Calculations on an O atom (bonded to 3 In and 2 Zn; 2.87 Å from the defect) at an O vacancy (charge 0; the missing O was bonded to 1 In, 1 Ga and 2 Zn; nearest metals Ga at 1.4 Å, Zn at 1.6 Å, Zn at 1.7 Å, In at 2.7 Å and Zn at 3.3 Å) in In-Ga-Zn oxide (amorphous, 5:1:6 metal atomic ratio) with HSE06 on r²SCAN geometries (remark: such values missed their lab check; a learned potential made the glass) yield a nuclear quadrupole coupling constant C_Q of ¹⁷O of 3.25 MHz. Calculations on the Mn(Al) defect in rhombohedral AlF3 with DFT (r2SCAN) (remark: this charge state isn't settled) yield a nearest-neighbor Mn-F distance (charge state 0) of 1.87 Å, a distance of the Mn atom from the lattice site, charge 0 of 0.00 Å, a nearest-neighbor Mn-F distance (charge state -1) of 2.04 Å and a distance of the Mn atom from the lattice site, charge -1 of 0.00 Å.